Computed values

## Cs4Rb2V2O7 [P21/c]
PBE+U results
ΔH<sub>f</sub>: -2.07 eV per atom

## Nb<sub>2</sub>S<sub>3</sub>Se [P3m1]
PET-OMat-S (machine-learned potential) results
remark: doubtful: it includes the strain energy of another functional's geometry
ΔH<sub>f</sub>: -0.95 eV per atom

## Sn<sub>3</sub>STe<sub>2</sub> [P-3m1], +2% uniaxial strain along [0001]
PBE results
wavenumber of the lowest-lying optical phonon at the Brillouin zone centre (negative if imaginary): -65.93 cm⁻¹

## W<sub>2</sub>Sn<sub>2</sub>SSe<sub>7</sub> [Pm]
PBE+D3(BJ) results
mean bond length between the Sn site and its 6 nearest neighbours: 2.709 angstrom

## Al3B5N8 [Amm2], at 2 GPa
r2SCAN+D3(BJ) results
m<sub>e</sub>*: 0.54 m_e

## TiIr3O8 [P2/m], +3% uniaxial strain along [001]
vdW-DF2 results
DOS near E<sub>F</sub> (about ±0.4 eV): 0.459 states/eV per atom
E<sub>strained</sub> − E<sub>unstrained</sub>: 3.179 meV/atom
longitudinal stress in uniaxial tension (+) or compression (−): 3.140 GPa

## spinel MnGa<sub>2</sub>O<sub>4</sub>
vdW-DF-cx results
remark: doubtful
hole effective mass m<sub>h</sub>* harmonically averaged over directions: 3.667 m_e

## CuZn<sub>4</sub>As<sub>3</sub> [P-6m2]
MACE-MPA-0 (machine-learned potential) results
remark: doubtful: it relaxed to a cell whose proportions differ from the given one's by over 8%
ΔH<sub>f</sub>: 0.11 eV per atom